According to ωB97X-D3(BJ), gaseous SiBr3SiBrCl2 has a dipole moment of 0.14 D.
At the PBE0-D3(BJ) level, gaseous CoI2 (remark: spin-orbit coupling is treated only roughly) shows a dipole moment of 0.00 D, a HOMO level of -7.90 eV, a calculated HOMO-LUMO energy gap of 4.06 eV, a zero-point vibrational energy of 3.6 kJ/mol, a standard molar entropy S°_m(298 K) of 321 J/(mol K) and a calculated harmonic wavenumber of the strongest IR absorption band of 350 cm⁻¹.
At the ωB97M-V without VV10//ωB97X-D3(BJ) level, gaseous Mn(OAc)2 (name: bis(acetato)manganese) shows a dipole moment of 0.12 D.
At the PBE0-D3(BJ) level, gaseous LaCp2(OiPr) shows a dipole moment of 0.95 D, a HOMO level of -6.33 eV, a calculated HOMO-LUMO energy gap of 5.09 eV, a zero-point vibrational energy of 691.8 kJ/mol, a standard molar entropy S°_m(298 K) of 570 J/(mol K) and a calculated harmonic wavenumber of the strongest IR absorption band of 781 cm⁻¹.
According to scalar-relativistic r²SCAN, an isolated neutral N–Kr atom pair (most stable electronic state found, plus sign indicates excess positive charge on the Kr side) has a dipole moment at a separation of 2.6 Å of 0.35 D, a dipole moment at a separation of 2.8 Å of 0.21 D, a dipole moment at a separation of 3 Å of 0.12 D and a dipole moment at a separation of 3.25 Å of 0.06 D.
At the ωB97M-V without VV10//ωB97X-D3(BJ) level, gaseous LuMe3 (name: trimethyllutetium) shows a dipole moment of 2.94 D.
According to ωB97M-V without VV10//ωB97X-D3(BJ), gaseous Al(NCO) (name: (isocyanato)aluminium) has a dipole moment of 2.18 D.
At the ωB97M-V without VV10//ωB97X-D3(BJ) level, gaseous IrOCl3 (name: trichlorooxoiridium) shows a dipole moment of 0.55 D.
At the scalar-relativistic r²SCAN level, an isolated neutral Co–Kr atom pair (most stable electronic state found, plus sign indicates excess positive charge on the Kr side) shows a dipole moment at a separation of 2 Å of 3.24 D, a dipole moment at a separation of 2.2 Å of 2.98 D, a dipole moment at a separation of 2.4 Å of 2.61 D, a dipole moment at a separation of 2.6 Å of 2.17 D and a dipole moment at a separation of 2.8 Å of 1.73 D.
According to rev-vdW-DF2, gaseous C8H28N8Si (SMILES CN(C)N[Si](NN(C)C)(NN(C)C)NN(C)C) (from the crystal with space group P2/c, 4 formula units per primitive cell) has a dipole moment of 0.01 D and an average silicon–nitrogen bond length of 1.730 Å.
At the ωB97M-V without VV10//ωB97X-D3(BJ) level, gaseous FeMe (name: methyliron) shows a dipole moment of 1.87 D.
At the ωB97X-D3(BJ) level, gaseous CoH(OSi(CH3)(OSiH3)2)Cp(CO) shows a dipole moment of 4.81 D.